Calculated properties

r²SCAN gives a Zn atom (bonded to 4 O; to 5 O without the defect; 1.84 Å from the defect) at an O vacancy (charge 0; the missing O was bonded to 2 In and 2 Zn; nearest metals In at 1.4 Å, Zn at 1.8 Å, In at 2.4 Å, Zn at 2.8 Å and In at 3.8 Å) in non-crystalline InGaZnO₄ (remark: such values missed their lab check; a learned potential made the glass) a ⁶⁷Zn quadrupolar coupling constant C_Q of 17.3 MHz and a quadrupole asymmetry parameter η of 0.76.